{"formula": "AlGa2In2Sb5", "sg": "C2", "case": "Si substitutional on Ga (Si_Ga) (site 2 of 2), 1/6 substitution", "xc": "r2SCAN", "substitution energy [eV]": 1.59}
{"formula": "Al3PAsSb", "sg": "Imm2", "case": "(010) surface, 8.2 Å film", "xc": "PBE+D3(BJ)", "remark": "doubtful: it includes the strain energy of another functional's geometry", "surface energy [J/m²]": 0.88}
{"formula": "CdS2Zn", "sg": "P3m1", "xc": "rev-vdW-DF2", "formation energy [eV per atom]": -0.80}
{"formula": "BeHg2Zn(001) surface", "sg": "P21", "case": "6.3 Å thick layer", "xc": "PBE+D3(BJ)", "remark": "doubtful: it includes the strain energy of another functional's geometry", "surface energy [J/m²]": 0.83}
{"formula": "1T-Se2Ta", "sg": "P-3m1", "case": "two-dimensional crystal, thickness 1 layer", "xc": "PBE+D3(BJ)", "calculated band gap [eV]": 0.00, "lab value": "bulk Se2Ta (phase not stated): band gap = 0 eV (a metal, no gap)"}
{"formula": "InNbO4(001) surface", "sg": "P2/c", "case": "10.4 Å thick layer", "xc": "HSE06@PBE", "ionization energy [eV]": 8.00}
{"formula": "CdMgTe3Zn(10-10) surface", "sg": "P63mc", "case": "7.7 Å thick layer", "xc": "PBEsol", "electron affinity [eV]": 3.70}
{"formula": "Ag2BaS4Ti(010) surface", "sg": "I222", "case": "7.0 Å thick layer", "xc": "r2SCAN", "calculated band gap [eV]": 1.52}